CoPdCu2N (P4/mmm) (-3% biaxial strain in the (001) plane) was studied in DFT (PBEsol), where its lowest Γ-point phonon frequency excluding acoustic modes (imaginary reported as negative) equals 141.3 cm⁻¹.
Within optB88-vdW, PtSe6SnTi (No. 149) (under an applied pressure of 6 GPa) is found to have a lowest Γ-point phonon frequency excluding acoustic modes (imaginary reported as negative) of -60.26 cm⁻¹.
Within HSE06 hybrid DFT, AuCu3N (No. 221) is found to have a lowest Γ-point phonon frequency excluding acoustic modes (imaginary reported as negative) of 115.5 cm⁻¹.
HfCuSn (P63mc) was studied in DFT (PBEsol), where its lowest Γ-point phonon frequency excluding acoustic modes (imaginary reported as negative) equals 91.80 cm⁻¹.
Within MACE-MPA-0 (machine-learned potential), AgGa2Ti (No. 123) (constrained to the ZrAgGa2 lattice) is found to have a lowest Γ-point phonon frequency excluding acoustic modes (imaginary reported as negative) of 61.54 cm⁻¹.
Within DFT (PBEsol), ordered AlP0.4As0.6 (No. 160) is found to have a lowest Γ-point phonon frequency excluding acoustic modes (imaginary reported as negative) of 53.40 cm⁻¹, an orientationally averaged electronic relative permittivity εr,∞ of 8.998, an isotropic average of the lattice thermal conductivity tensor at 300 K of 41.98 W/m-K, an in-plane (⊥ c) lattice thermal conductivity at 300 K of 48.29 W/m-K, a c-axis lattice thermal conductivity at 300 K of 29.37 W/m-K and a Tr(κL)/3 at 300 K with zero isotopic mass variance of 41.98 W/m-K.
Within MACE-MPA-0 (machine-learned potential), AgSeO3 (P21/m) (+4.5% biaxial strain in the (001) plane, other dimensions held) is found to have a lowest Γ-point phonon frequency excluding acoustic modes (imaginary reported as negative) of -324.7 cm⁻¹.
PbSSeSn (No. 25) was studied in r2SCAN meta-GGA, where its lowest Γ-point phonon frequency excluding acoustic modes (imaginary reported as negative) equals -36.68 cm⁻¹.
Ga5InSb6 (No. 146) was studied in PET-OMAD-S (machine-learned potential), where its lowest Γ-point phonon frequency excluding acoustic modes (imaginary reported as negative) equals 36.51 cm⁻¹.
Within PET-MAD-S 1.6 (machine-learned potential), AuBa2N (No. 166) is found to have a lowest Γ-point phonon frequency excluding acoustic modes (imaginary reported as negative) of 50.69 cm⁻¹.
AlPt2Ti (No. 225) was studied in r2SCAN meta-GGA, where its lowest Γ-point phonon frequency excluding acoustic modes (imaginary reported as negative) equals -51.18 cm⁻¹.
Within HSE06 hybrid DFT, scandium monosulfide (No. 194) is found to have a lowest Γ-point phonon frequency excluding acoustic modes (imaginary reported as negative) of 213.7 cm⁻¹.
Within MACE-MPA-0 (machine-learned potential), TaTi2W3 (No. 156) is found to have a lowest Γ-point phonon frequency excluding acoustic modes (imaginary reported as negative) of 120.2 cm⁻¹.
Se4Sn3Te2 (No. 164) (constrained to the Pt3Se4Te2 lattice) was studied in r²SCAN+rVV10, where its lowest Γ-point phonon frequency excluding acoustic modes (imaginary reported as negative) equals 41.80 cm⁻¹.
Within SevenNet-l3i5 (machine-learned potential), CaMn2P2 (No. 164) is found to have a lowest Γ-point phonon frequency excluding acoustic modes (imaginary reported as negative) of 134.7 cm⁻¹.
PSSc (No. 129) (constrained to the ScAsS lattice) was studied in r2SCAN meta-GGA (remark: doubtful), where its lowest Γ-point phonon frequency excluding acoustic modes (imaginary reported as negative) equals -440.5 cm⁻¹.